- Ag5Zn2Al5 in C2/m: r²SCAN interband part of Im ε(ω) at a photon energy of 3 eV 9.8, interband part of Im ε(ω) at a photon energy of 5 eV 2.5
- In$_2$RuSc$_6$ in #189: r²SCAN small-sphere absorption in water over the 400–700 nm range 17 μm²/μm³, small-sphere absorption in water over the 700–1350 nm range 7.0 μm²/μm³